Computed values

[rev-vdW-DF2//r2SCAN+rVV10] GaN(0001) after 5.7 HCl per nm² adsorb on a surface having three Ga–NH₂ and one Ga–NH₃ per four top-layer Ga atoms, removal of one surface atom as NH3(g), 1.05 nm² surface cell (remark: not checked against measurements; a rebuilt layer, which a real surface needn't reach; an upper bound; the polar slab has an unscreened field): removal energy (at the easiest site found, with any ligands taken from the surface) = 1.83 eV
[RPBE//r2SCAN+rVV10] SrTiO₃(001) (tetragonal, TiO₂-terminated), starting from the bare surface, with 9.9 O per square nanometre exchanged for 2 F apiece, removal of one surface atom as TiF4(g), 1.21 nm² surface cell (remark: not checked against measurements; a rebuilt layer, which a real surface needn't reach; an upper bound; the slab may be too thin): removal energy (at the easiest site found, with any ligands taken from the surface) = 1.77 eV
[HSE06//r2SCAN+rVV10] clean p(2×2)-reconstructed Ge(100) surface with asymmetric (buckled) dimers after uptake of 12.5 I atoms/nm², removal of one surface atom as GeI(g), 1.28 nm² surface cell (remark: not checked against measurements; a lower structure may exist; a rebuilt layer, which a real surface needn't reach; an upper bound; may include the layer's own relaxation): removal energy (at the easiest site found, with any ligands taken from the surface) = 1.80 eV
[rev-vdW-DF2//r2SCAN+rVV10] silicon (111) surface, initially bare with a (2×2) adatom and rest-atom structure, with 15.6 × 10¹⁴ Cl atoms/cm² adsorbed, removal of one surface atom as SiCl2(g), 1.53 nm² surface cell (remark: not checked against measurements; a rebuilt layer, which a real surface needn't reach; an upper bound): removal energy (at the easiest site found, with any ligands taken from the surface) = 1.35 eV
[rev-vdW-DF2//r2SCAN+rVV10] bare Nb(110) following iodine adsorption, 13.0 × 10¹⁴ cm⁻² I added, removal of one surface atom as NbI5(g), 0.92 nm² surface cell (remark: not checked against measurements; a rebuilt layer, which a real surface needn't reach; an upper bound): removal energy (at the easiest site found, with any ligands taken from the surface) = 1.99 eV
[rev-vdW-DF2//r2SCAN+rVV10] initially bare Si0.5Ge0.5(100), with buckled dimers (p(2×2)), after adsorbing 6.5 HF per nm², removal of one surface atom as SiF4(g), 1.23 nm² cell (remark: not checked against measurements; a rebuilt layer, which a real surface needn't reach; an upper bound; one random arrangement of the alloy): removal energy (at the easiest site found, with any ligands taken from the surface) = 1.92 eV
[RPBE//r2SCAN+rVV10] bare Ir(100) following fluorine adsorption, 10.2 × 10¹⁴ cm⁻² F added, removal of one surface atom as Ir(g), 1.18 nm² surface cell (remark: not checked against measurements; an upper bound): removal energy (at the easiest site found, with any ligands taken from the surface) = 6.09 eV
[HSE06//r2SCAN+rVV10] initially bare monoclinic WO3(001), after adsorbing 5.5 HBr per nm², removal of one surface atom as H2O(g), 1.08 nm² cell (remark: not checked against measurements; an upper bound): removal energy (at the easiest site found, with any ligands taken from the surface) = 0.93 eV
[RPBE//r2SCAN+rVV10] bare W(100) following fluorine adsorption, 15.0 × 10¹⁴ cm⁻² F added, removal of one surface atom as WF4(g), 0.80 nm² surface cell (remark: not checked against measurements; an upper bound; r2SCAN+rVV10's magnetism here may be an artefact): removal energy (at the easiest site found, with any ligands taken from the surface) = 2.82 eV
[RPBE//r2SCAN+rVV10] ZrN(100) + 1.2 S/nm² (adsorbed on the bare surface), removal of one surface atom as Zr(g), 0.84 nm² surface cell (remark: not checked against measurements; an upper bound): removal energy (at the easiest site found, with any ligands taken from the surface) = 8.38 eV
[RPBE//r2SCAN+rVV10] initially bare α-Al2O3(0001), after adsorbing 7.3 HBr per nm², removal of one surface atom as AlBr3(g), 1.37 nm² cell (remark: not checked against measurements; a rebuilt layer, which a real surface needn't reach; an upper bound): removal energy (at the easiest site found, with any ligands taken from the surface) = -0.11 eV